DFT results

We ran HISS on C on Si's site near the interface of nitrided SiO2 on the polar faces of 4H-SiC (0.9 Å into the amorphous SiO2 from interface 2, the C face, (000-1), of 4H-SiC against nitrided SiO2, at a site bonded to 1 C + 3 O) (remark: one site in one model; a metastable level in HSE06; includes a wider rearrangement of the stack; not converged with the cell's size; its depth differs with its charge; the same calculation in HSE06 missed its lab check) and found that its E$_{t}$ − E$_{v}$ (+2/+1), 4H-SiC is 0.26 eV.